Calculated properties

| Crystal | Space group | System | Functional | Remark | Result |
|---|---|---|---|---|---|
| HNEtMe adsorbed on bare NiAl(110) | - | undissociated, 1.08 molecules/nm² | r²SCAN+rVV10 | this method missed its lab check | adsorption energy, negative when adsorption is favourable -1.21 eV |
| HCl-treated amorphous HfO2 with 6.7 HCl/nm² adsorbed on a surface that started with 6.7 OH/nm² | - | removal of one surface atom as HfCl4(g), surface unit cell of 1.20 nm² | rev-vdW-DF2//r²SCAN+rVV10 | not checked against measurements; a rebuilt layer, which a real surface needn't reach; an upper bound; one patch of a glass that a learned potential made | ΔE_rem (minimum over sites found, any ligands supplied by the surface) 2.59 eV |
| Ir(111) with 1.0 Br per nm² on its terrace | - | etch step *IrBr + *Br → IrBr2(g) (the Ir is an adatom, and takes Br from the terrace), 1.02 nm² cell | r²SCAN+rVV10 | the saddle may be that of another motion | Ir-Br separation at the saddle point (bond formed in the reaction) 3.59 angstrom; Ir-Br distance at the transition state, a bond that the reaction breaks, shorter of two 3.34 angstrom; r‡(Ir-Br), longer of two cleaved bonds 3.48 angstrom; lower-bound estimate of the imaginary harmonic frequency at the transition state 39 cm^-1 |
| iron on gallium's site with extra hydrogen near the interface of amorphous SiO2 on amorphous InGaZnO4, model 2 | - | in the amorphous InGaZnO4, 4.1 Å away from interface 1 | HSE06 | one site in one model; not checked against measurements | dissociation energy for release of a free H atom, defect charge q = +1 in both initial and final states 4.84 eV; H binding energy with E_F at midgap of a-InGaZnO4 (free-atom reference, positive = bound) 4.19 eV; E_b(H) at E_F = E_C of a-InGaZnO4 (vs. free H atom, E_b > 0 means bound) 2.88 eV |
| α-quartz silicon(IV) oxide | P3_221, no. 154 | O-site N next to a F interstitial defect, charge -1, spin 1/2, about C1 symmetry, nucleus: O with 2 Si at 1.59 to 1.72 Å, 2.5 Å from the atom with the most spin | PBEsol on HSE06 geometries | - | isotropic ¹⁷O HFCC -10.2 MHz; uniaxial hyperfine constant b of the oxygen-17 nucleus (A∥ = a + 2b) -5.40 MHz; nuclear quadrupole coupling constant of ¹⁷O -4.70 MHz; spin density integrated over the atom's Voronoi cell 0.032 electrons |
| (2×1)-reconstructed Si0.5Ge0.5(100) with each dimer atom capped by a single H | - | surface Si atom (bonded to 3 Ge, and to O of the adsorbate; 1.2 Å below the adsorbate-free surface's top heavy atom) beside reacted O3 (split into O (on Si) and O2 (on Ge and Si)), adsorbate coverage of 0.82 per nm² | r²SCAN ΔSCF on r²SCAN+rVV10 geometries | one random arrangement of the alloy; other products may be lower | Si 2p3/2 binding energy (referenced to the vacuum level of the adsorbate-free surface, calibrated to one measured line) 104.81 eV; Si 2p3/2 binding energy shift relative to the substrate peak 0.86 eV; Si 2p3/2 initial-state shift vs. the substrate line 0.57 eV; final-state contribution to the Si 2p3/2 core-level shift relative to the substrate peak 0.29 eV |
| a free-standing (111) film of 5 cation layers cut from polar orthorhombic (Pca21) Hf0.5Zr0.5O2 | - | polar axis c, Hf and Zr in alternate planes, with 1 HF taken up on each face per 45 Å² cell | one-shot HSE06 on r²SCAN+rVV10 orbitals and geometries | this method missed its lab check; sensitive to the arrangement of H; the k-mesh can miss a band edge | ionization energy from the bulk VBM at the positive polar surface 7.88 eV; ionization energy from the bulk VBM at the negative polar surface 9.38 eV |
| clean tungsten (110) surface | - | reaction Ru(EtCp)2 → Ru(EtCp)* + EtCp* (Ru(EtCp)2 = bis(ethylcyclopentadienyl)ruthenium) at a full inhibitor layer of acetic acid (bound by AcOH → C2H3O2* + ½ H2; 7.4 per nm²), less one molecule per cell,, A = 1.48 nm², P = 10 Pa | transition-state theory on r²SCAN+rVV10 | not checked against measurements; from a constrained structure, not a true saddle; the inhibitors move aside, over an unknown barrier; with estimated vibrations | log10 of the pre-exponential factor for the reaction from the adsorbed state in s⁻¹ at 250 °C 12.6; log10 of the forward rate constant from the adsorbed state (s⁻¹) at 250 °C -77.2 |
| first intermediate in the aqueous cleavage of the Si-Si bond of Si(SiH3)F2-SiH3 (a cluster model of silicon) by H2F3⁻ | - | 3 further explicit waters, etchant at 1 mol/L, associative path; at this point: adduct | ωB97M-V/SMD//B3LYP-D4 | - | Wiberg bond order between the central Si and the leaving Si 0.92; IAO partial charge of the central Si 1.21 e; IAO atomic charge on the departing Si atom 0.30 e |
| bare Mo(110) | - | ordered monolayer of the thiol C11H22S (R-SH → RS* + ½ H2, R = undec-10-enyl), 4.09 molecules per nm², 2 per cell | BEEF-vdW on rev-vdW-DF2 geometries | not checked against measurements | ΔE_rxn per molecule (vs uncoated surface + gas, negative if favourable) -2.86 eV; work function of the bare surface 4.80 eV |
| amorphous In-Ga-Zn oxide (In:Ga:Zn = 4:2:3) | - | O atom (bonded to 1 In and 2 Ga; 2.95 Å from the defect) at an O vacancy holding one H (charge +1; as H on metal; the missing O was bonded to 1 In, 1 Ga and 1 Zn; nearest metals Ga at 2.0 Å, Zn at 2.0 Å, In at 2.2 Å, In at 3.2 Å and In at 3.3 Å) | HSE06 on r²SCAN geometries | such values missed their lab check; a learned potential made the glass; includes a lasting rearrangement of the glass | ¹⁷O C_Q 4.91 MHz |
| amorphous InGaZnO4 of low density (5.53 g/cm³) | - | Zn atom (neighbours O at 1.93, 1.99 and 2.04 Å; H at 1.76 Å; nearest metal Zn at 3.02 Å; 1.76 Å from the defect) at an O vacancy holding two H (charge +2; as one H on metal and a hydroxyl; the missing O was bonded to 1 In, 1 Ga and 1 Zn; nearest metals Zn at 1.9 Å, In at 2.1 Å, Ga at 2.7 Å, Zn at 3.4 Å and Zn at 3.4 Å) | LAK ΔSCF on r²SCAN geometries | not checked against measurements; a learned potential made the glass; without the cell's charged background, about 0.2 eV higher per unit of positive charge | Zn 2p core-level shift (CLS) from the mean Zn binding energy in the pristine film 0.62 eV |
| H2O adsorbed on fluorinated bixbyite In2O3(111) with 3.4 bridging F per nm² | - | undissociated, 0.56 molecules/nm² | HSE06-D3//r²SCAN+rVV10 | not checked against measurements | adsorption energy, negative when adsorption is favourable -1.15 eV |
| gaseous InH3(C2H4) | - | name: (ethylene)trihydridoindium | ωB97M-V//ωB97X-D3(BJ) | - | H 1s contribution to the hole orbital after ionisation without geometry relaxation 67 %; In 5p contribution to the hole orbital after ionisation without geometry relaxation 28 %; rms radius of the hole orbital for vertical ionization 1.8 angstrom |
| surface reaction Al(N(CH3)2)Cl2(ads) → AlCl2(ads) + N(CH3)2(ads) on CoAl(110), Al/Co-terminated | - | - | rev-vdW-DF2 | this method missed its lab check | barrier height from the adsorbed reactant to the transition state 0.50 eV; transition-state energy referenced to the vapour-phase reactant -1.82 eV |
| m-phase ZrO2(010) film between TiN(001) contacts with 5.5 added oxygen atoms per square nanometer | - | O vacancy (2.0 Å into the monoclinic ZrO2(010) from the electrode's outer plane; nearest its centre are O at 1.1 Å, Ti at 2.0 Å and O at 2.1 Å) in a stack | PBEsol on r²SCAN geometries | atoms' shifts narrowly missed their lab check; one small model of the interface; includes a wider rearrangement of the stack; atoms move off their sites; the defect has rebonded away from its first site | change in initial-state N 1s binding energy caused by the defect at one atom 2.5 Å from its centre 0.05 eV; change in initial-state Zr 3d binding energy caused by the defect at one atom 2.6 Å from its centre -0.19 eV; change in initial-state N 1s binding energy caused by the defect at one atom 3.1 Å from its centre 0.09 eV; change in initial-state O 1s binding energy caused by the defect at one atom 3.1 Å from its centre -0.13 eV; change in initial-state Ti 2p binding energy caused by the defect at one atom 3.1 Å from its centre -0.03 eV; change in initial-state Ti 2p binding energy caused by the defect at one atom 3.2 Å from its centre 0.02 eV |
| second transition state in the aqueous cleavage of the Si-C bond of Si(OSiH3)3-CH3 (a cluster model of a low-k organosilicate) by NH2O⁻ | - | 3 further explicit waters, etchant at 1 mol/L, associative path; at this point: Si-O forms | B3LYP-D4/C-PCM | - | Si–C(leaving group) distance 1.903 angstrom; imaginary frequency magnitude 96 cm^-1; Si-O distance (forming bond) 2.397 angstrom; attack angle relative to the bond to the leaving group 179 deg |
| F adatom on NH2/H-terminated Si(100)-(2×1) (one of each per dimer, all NH2 on the same side of the row) | - | 0.85 adsorbates per nm² | RPBE-D3//r²SCAN+rVV10 | not checked against measurements; a bond of the surface opens | adsorption energy, negative when adsorption is favourable -3.76 eV; adsorption energy with respect to 1/2 F2(g) -2.78 eV |
| the reaction Ru(C2H5)(Cp)* → Ru(Cp)* + C2H5* on Ru(10-11) | - | - | r²SCAN+rVV10//rev-vdW-DF2 | this method puts whole depositions too far uphill | reaction energy E_rxn, non-interacting separate adsorbates -0.47 eV |
| pseudomorphic Pt/Ti(0001) | - | 2 ML | r²SCAN+rVV10 | the slab's magnetism may be an artefact | work function 5.97 eV; d_min(first layer–Ti_sub) 2.61 angstrom; abs(μ_spin) per atom (Hirshfeld, top layer) 0.00 μB; top-layer d-band center, ε_d − E_F -1.80 eV |
| a-InGaZnO (In:Ga:Zn = 1:1:4) | - | O atom (bonded to 1 In and 4 Zn; to 1 In and 3 Zn without the defect; 3.52 Å from the defect) at an O vacancy (charge +2; the missing O was bonded to 2 In, 1 Ga and 1 Zn; nearest metals In at 1.9 Å, Zn at 2.0 Å, Ga at 2.4 Å, In at 2.6 Å and Zn at 3.2 Å) | LAK on r²SCAN geometries | such values missed their lab check; a learned potential made the glass | ¹⁷O C_Q -2.36 MHz |
| P-for-Ti substitution at the (131) twin boundary of C54-TiSi2 | - | solute loading 1.37 atoms nm⁻², a the shortest axis, c the longest | PBEsol + Landauer transport | the same calculation in r2SCAN missed its lab check on pure metals' clean boundaries; may not be converged | additional specific resistance due to the solute -0.19 fΩ m²; area-normalized resistance 1.73 fΩ m²; mean probability of electron backscattering at the interface 51.9 %; areal Landauer conductance 0.2998 ×10¹⁵ S/m² |
| the sublimation Ga2(C8H15N2)2(Me)4(s) → Ga2(C8H15N2)2(Me)4(g) (C8H15N2 has SMILES CC(C)(C)N=C1CCC[N-]1) | - | molecular crystal, space group P21/c, 4 formula units per primitive cell, hypothetical packing copied from the Al analogue | PBE0-D4//rev-vdW-DF2 | the same calculation in rev-vdW-DF2 missed its lab check on differences between like compounds | static energy of sublimation ΔE_sub, phonons and molecular vibrations excluded 124.9 kJ mol⁻¹; latent heat of sublimation at 298 K, estimated by subtracting 2RT from the static energy 119.9 kJ mol⁻¹; D4 dispersion correction to the static sublimation energy 144.7 kJ mol⁻¹ |
| reaction 3 MoCl5(g) + 6 SiH3CH3(g) → Mo3Si(s) + 5 SiCl3CH3(g) + 17/2 H2(g) + CH4(g) | - | - | CCSD(T) with measured sublimation enthalpies and rev-vdW-DF2's formation energy of the solid | - | change in enthalpy on reaction, ΔH, at 298 K -17.84 eV |